VOF (P4₁2₁2, #92), (001)-oriented surface, 9.1 Å film | DFT-r2SCAN | largest spin moment on one atom 1.751 μB